Calculated properties

Calculations on Cu2MgSnSe4 (space group I-4) (wavelength: 230) with HSE yield a n(230 nm, HSE06) of 2.61 and a birefringence Δn (λ = 230 nm, HSE06 bands) of 0.118.